Q: What does r2SCAN+rVV10 give for a freestanding (101)-oriented tetragonal HfO2 (P42/nmc) thin film with a thickness of 6 cation layers (indexed on a 3.6 × 3.6 × 5.2 Å cell, 1×2 cell, bare, doped with 2 La for Hf and 1 O vacancy per 89 Å² cell, dopants in the outermost cation layer) (remark: this method missed its lab check; the doped film is only metastable; the doped film is only metastable with the dopants in the middle)?
A: The ΔE_seg referenced to the film's central layers (negative if exothermic) is -1.906 eV per La.